{"formula": "Ir₃Al₄(0001) slab", "sg": "R-3m", "case": "13.5 Å film", "xc": "DFT-PBEsol", "specific surface energy [J/m2]": 1.7}
{"formula": "Cd2SeTe", "sg": "P4/nmm", "case": "(100) surface, 4.2 Å film", "xc": "r2SCAN+D4", "remark": "doubtful: it includes the strain energy of another functional's geometry", "specific surface energy [J/m2]": 0.4}
{"formula": "orthorhombic YFeO3", "sg": "Pnma", "case": "(100) surface, 11.1 Å film", "xc": "vdW-DF", "remark": "doubtful: it includes the strain energy of another functional's geometry", "specific surface energy [J/m2]": 1.0}
{"formula": "MnFe₃PtNi₃(1 1 0) slab", "sg": "P4mm", "case": "9.2 Å film", "xc": "DFT-HSE06", "remark": "doubtful: it includes the strain energy of another functional's geometry", "specific surface energy [J/m2]": 1.9}
{"formula": "Mg₂Zn₂S₃Te(0 1 0) slab", "sg": "Cm", "case": "4.0 Å film", "xc": "DFT-HSE06", "specific surface energy [J/m2]": 0.3}
{"formula": "TaRh₂Al(1 0 0) slab", "sg": "I4/mmm", "case": "10.1 Å film", "xc": "HSEsol", "remark": "doubtful: it includes the strain energy of another functional's geometry", "specific surface energy [J/m2]": 2.8}
{"formula": "La₆RhSn₂(10-10) slab", "sg": "P-62m", "case": "22.0 Å film", "xc": "DFT-r2SCAN", "specific surface energy [J/m2]": 0.8}
{"formula": "RbNaTlBi(11-20) slab", "sg": "R3m", "case": "5.3 Å film", "xc": "DFT-HSE06", "specific surface energy [J/m2]": 0.2}
{"formula": "AuCu₃Sn₂Bi₂(11-20) slab", "sg": "P3m1", "case": "10.7 Å film", "xc": "PET-OMat-S (machine-learned potential)", "specific surface energy [J/m2]": 0.6}
{"formula": "Ca₂Ir₂Al₃(0 0 1) slab", "sg": "C2/m", "case": "12.8 Å film", "xc": "DFT-PBEsol", "specific surface energy [J/m2]": 1.4}
{"formula": "SrCoAsO₆(11-20) slab", "sg": "P312", "case": "9.7 Å film", "xc": "DFT-HSE06", "specific surface energy [J/m2]": 0.6}
{"formula": "PdNiAuIn₂(11-20) slab", "sg": "P3m1", "case": "8.7 Å film", "xc": "HISS", "remark": "doubtful: it includes the strain energy of another functional's geometry", "specific surface energy [J/m2]": 1.1}
{"formula": "Fe₄Pt₂Pd₃(1 0 0) slab", "sg": "C2/m", "case": "12.0 Å film", "xc": "EAM (force field)", "specific surface energy [J/m2]": 2.3}
{"formula": "Nb₂Pt(1 0 1) slab", "sg": "I4/mcm", "case": "10.0 Å film", "xc": "r2SCAN+D3(BJ)-ATM+SOC", "remark": "doubtful: it includes the strain energy of another functional's geometry", "specific surface energy [J/m2]": 2.8}
{"formula": "RbMgCrF₆(11-20) slab", "sg": "P312", "case": "10.5 Å film", "xc": "r2SCAN+rVV10", "remark": "doubtful: it includes the strain energy of another functional's geometry", "specific surface energy [J/m2]": 0.8}
{"formula": "Ni₂Ge₃O₈(1 0 0) slab", "sg": "C2/m", "case": "9.4 Å film", "xc": "rigid-ion Morse (force field)", "specific surface energy [J/m2]": 0.9}
{"formula": "TiCrN(1 0 0) slab", "sg": "P4/nmm", "case": "5.9 Å film", "xc": "DFT-PBEsol", "specific surface energy [J/m2]": 3.3}
{"formula": "dibarium nitride(10-11) slab", "sg": "R-3m", "case": "13.4 Å film", "xc": "DFT-HSE06", "remark": "doubtful: it includes the strain energy of another functional's geometry", "specific surface energy [J/m2]": 0.2}
{"formula": "Sc₅GeTe₅(1 0 0) slab", "sg": "C2/m", "case": "6.0 Å film", "xc": "DFT-r2SCAN", "specific surface energy [J/m2]": 1.0}
{"formula": "TiMo₆(1 0 0) slab", "sg": "Fmmm", "case": "4.7 Å film", "xc": "DFT-PBEsol", "specific surface energy [J/m2]": 3.3}
{"formula": "CdZn₃S₃Te(0 1 0) slab", "sg": "Cm", "case": "4.0 Å film", "xc": "PET-MAD-S 1.6+D3(BJ) (machine-learned potential)", "specific surface energy [J/m2]": 0.4}
{"formula": "LaRhPdP₂(1 0 0) slab", "sg": "P4/nmm", "case": "6.3 Å film", "xc": "DFT (LDA)", "remark": "doubtful: it includes the strain energy of another functional's geometry", "specific surface energy [J/m2]": 1.6}
{"formula": "tetragonal silver indium selenide(1 1 0) slab", "case": "4.3 Å film", "xc": "DFT-r2SCAN", "specific surface energy [J/m2]": 0.3}
{"formula": "V₂MoFe(1 1 0) slab", "sg": "Fm-3m", "case": "6.2 Å film", "xc": "PET-OMat-S (machine-learned potential)", "specific surface energy [J/m2]": 2.7}
{"formula": "CdSn₄Te₅(0 0 1) slab", "sg": "I4/mmm", "case": "15.5 Å film", "xc": "DFT-HSE06", "remark": "doubtful: it includes the strain energy of another functional's geometry", "specific surface energy [J/m2]": 0.2}
{"formula": "RhPd₅(1 0 1) slab", "sg": "P4/mmm", "case": "5.3 Å film", "xc": "r2SCAN+SOC", "remark": "doubtful: it includes the strain energy of another functional's geometry", "specific surface energy [J/m2]": 1.9}
{"formula": "Zr₂TiAu(1 1 0) slab", "sg": "P4/mmm", "case": "6.6 Å film", "xc": "DFT-r2SCAN", "specific surface energy [J/m2]": 1.7}
{"formula": "TaAu₅(0 1 0) slab", "sg": "Amm2", "case": "8.4 Å film", "xc": "BEEF-vdW", "remark": "doubtful: it includes the strain energy of another functional's geometry", "specific surface energy [J/m2]": 1.1}
{"formula": "PdAu₃Sn₆(0 0 1) slab", "sg": "P2₁/c", "case": "4.8 Å film", "xc": "BEEF-vdW", "remark": "doubtful: it includes the strain energy of another functional's geometry", "specific surface energy [J/m2]": 0.4}
{"formula": "V₂Sn(1 1 0) slab", "sg": "I4/mmm", "case": "11.4 Å film", "xc": "DFT-r2SCAN", "specific surface energy [J/m2]": 1.5}
{"formula": "CoPt₃Ni₃(11-20) slab", "sg": "R3m", "case": "4.0 Å film", "xc": "DFT-PBEsol", "specific surface energy [J/m2]": 2.4}
{"formula": "Sc₆PtSe₂(10-10) slab", "sg": "P-62m", "case": "6.5 Å film", "xc": "MS-B86bl", "remark": "doubtful: it includes the strain energy of another functional's geometry", "specific surface energy [J/m2]": 0.7}